r2SCAN+rVV10 predicts that non-crystalline ZrO₂-SiO₂ (molar ratio 73:27) (remark: a learned potential made the glass) has a volumetric mass density of 4.69 g/cm^3.
r2SCAN+rVV10 gives non-crystalline Se₃₃Ga₃₀Ge₂₅Te₁₂ (remark: a learned potential made the glass; this method failed its lab check; its conductivities tend to be low) a diffuson thermal conductivity (Allen-Feldman) at 300 K of 0.225 W m⁻¹ K⁻¹ and a thermal diffusivity a (T = 300 K) of 0.151 mm²/s.
r2SCAN with HSE06's shift predicts that non-crystalline HfO₂-TiO₂ (molar ratio 77:23) (remark: a learned potential made the glass) has a calculated Tauc optical gap of 4.236 eV and an index of refraction at 633 nm of 2.181.
r2SCAN+rVV10 predicts that non-crystalline Al₂O₃-La₂O₃ (molar ratio 60:40) (remark: a learned potential made the glass) has a mass per unit volume of 4.700 g/cm^3, a Young's modulus of 104.815 GPa, an avg. CN of cations of 5.467, a bond length averaged over all bonds of 2.174 Å and an E_form of -3.475 eV per atom.
r2SCAN+rVV10 predicts that non-crystalline HfO₂–TiO₂–Al₂O₃ (55.1 mol% HfO₂, 32.6 mol% TiO₂, 12.4 mol% Al₂O₃) (remark: a learned potential made the glass) has a mean Born charge of Al of 3.14 e, a mean Born charge of Hf of 5.07 e, a mean Born charge of O of -2.40 e and a mean Born charge of Ti of 4.71 e.
DFT-r2SCAN predicts that amorphous In77Ga14Zr9 oxide (remark: a learned potential made the glass) has a static dielectric constant of 16.331.
r2SCAN+rVV10 predicts that non-crystalline SnO₂-SiO₂-GeO₂ (molar ratio 50:30:20) (remark: a learned potential made the glass) has a harmonic specific heat at 100 K of 0.185 kJ/(kg K), a harmonic specific heat at 150 K of 0.276 kJ/(kg K), a harmonic specific heat at 200 K of 0.350 kJ/(kg K), a harmonic specific heat at 250 K of 0.408 kJ/(kg K), a harmonic specific heat at 300 K of 0.453 kJ/(kg K) and a harmonic specific heat at 400 K of 0.517 kJ/(kg K).
r2SCAN+rVV10 predicts that non-crystalline La₀.₄₇Al₀.₂₈Hf₀.₂₅O₀.₇₅N₀.₅₉ (remark: a learned potential made the glass) has a volumetric mass density of 6.50 g/cm^3.